First-principles data

formula, symmetry, case, theory, remark, relative energy ΔE with respect to the preferred terrace adatom site [eV]
Ir, Fm-3m, "solute W on the (111) surface, unreconstructed, with the B step (close-packed, with a triangular microfacet), on the vicinal (332) surface with terraces 12.5 Å wide, one W per 8.1 Å of step, with W as an adatom on the terrace, in an fcc hollow", PBEsol, not checked against measurements; on a coarse k-mesh, 0.19